Simulation summary

## gaseous PdI2, name: palladium diiodide
ωB97M-V//ωB97X-D3(BJ) results
remark: not checked against measurements; probably a little low, as the bonds to iodine come out too short
EA (vertical): 2.57 eV
VDE (anion): 4.37 eV